Calculated properties

RPBE//rev-vdW-DF2 gives SiCl₂CH₃/Co(0001) (remark: the same calculation in rev-vdW-DF2 missed its lab check) a formation energy (against CH4(g), SiH4(g), HCl(g) and H2(g)) of -1.44 eV.
r2SCAN meta-GGA predicts that wz-AlN with Sc on 50% of all cation sites, ordered into alternate cation layers along c (variable-cell relaxation to zero stress, Al₂₄Sc₂₄N₄₈ supercell, single-domain state) has an elastic constant C11 of 279 GPa, an elastic constant C12 of 122 GPa, an elastic constant C13 of 131 GPa, an elastic constant C33 of 206 GPa and an elastic constant C44 of 74 GPa.
ωB97M-V//r2SCAN+rVV10 predicts that Sn(NEtMe)4 adsorbed on α-cristobalite SiO2(101) with 4.9 single silanols per nm² (adsorbed as the whole molecule, 0.61 per square nanometre) (remark: the same calculation in r2SCAN+rVV10 missed its lab check) has an adsorption energy (negative if bound) of -1.44 eV.
transition-state theory with Eckart tunneling on r2SCAN-D4//ωB97X-D3(BJ) predicts that the gas-phase reaction Hf(CH3O)(MeCp)2(CH3) + HOSiH2OSiH2OH → Hf(OSiH2OSiH2OH)(CH3O)(MeCp)(CH3) + MeCpH (second reactant: a molecular model of a pair of neighbouring silanols; surface modeled: silica; MeCpH: 1-methylcyclopentadiene) (remark: not checked against measurements; a proton relay through the neighboring OH wasn't searched, and can be far lower) has a log10 of the rate constant in cm³ molecule⁻¹ s⁻¹ (100 °C, high-pressure limit) of -18.8, a log10 of the rate constant in cm³ molecule⁻¹ s⁻¹ (200 °C, high-pressure limit) of -18.5, a log10 of the rate constant in cm³ molecule⁻¹ s⁻¹ (300 °C, high-pressure limit) of -18.3 and a log10 of the rate constant in cm³ molecule⁻¹ s⁻¹ (400 °C, high-pressure limit) of -18.1.
ωB97M-V//ωB97X-D3(BJ) gives the gas-phase dissociation SiMe(NH2)3 → Si(NH2)3 + CH3 (remark: not checked against measurements) a bond dissociation energy at 0 K of 4.09 eV.
transition-state theory on ωB97M-V//r2SCAN+rVV10 gives the ligand transfer F* + AlCl(CH3)2 → Cl* + AlF(CH3)2, which hands Cl to the added Hf atom (originally bonded to 6 F) on HfF₄(100) surface with one added formula unit of HfF₄ (surface unit cell of 1.52 nm²) (remark: r2SCAN+rVV10 missed its lab check on barriers; a barrierless path may exist; a higher saddle may lie on the way; a lower path may exist; the products lie above the transition state) a log10 of the rate constant of crossing the barrier in s⁻¹ (from the adsorbed state, 150 °C) of 8.8, a log10 of the rate constant of crossing the barrier in s⁻¹ (from the adsorbed state, 250 °C) of 9.6 and a log10 of the rate constant of crossing the barrier in s⁻¹ (from the adsorbed state, 350 °C) of 10.0.
r2SCAN+rVV10 gives the band of the N-H stretch of hydrogen-bonded NH2 bonded to two Si (2 modes per cell) at the reacting site after the step N-MoF5* + N2H4 → N-MoF4(NHNH2)* + HF (earlier: MoF6 binds at N-H and loses F as HF; one surface proton had also moved) on β-Si₃N₄(0001) with surface densities of 6.0 nm⁻² for NH₂ and 6.0 nm⁻² for NH (1.5 nm² supercell) (remark: not checked against measurements; the product may have lower forms) an infrared intensity (per cell, field normal to the surface) of 130 km/mol.
r2SCAN meta-GGA predicts that Sb-doped Si (Fd-3m, 7.7×10²⁰ cm⁻³, 1.56 at.% substitutional Sb) (periodic neutral impurities, r2SCAN lattice of the undoped host) (remark: not checked against measurements) has a change from spin-orbit coupling in the Fermi level's depth in the band (undoped host with as many electrons in rigid bands) of 0.000 eV.